DFT-PBE run on ScPtSi (Pnma) finished: ρ = 8.84 g cm⁻³, decomposition energy (negative if stable) = -49 meV/atom, atomization energy per atom = 5.93 eV per atom, density of states at the Fermi level = 0.39 per eV per atom
DFT-r2SCAN run on LuGeF7 (No. 176) (remark: without LO-TO splitting) finished: maximum zone-center phonon frequency (no LO-TO splitting) = 706 1/cm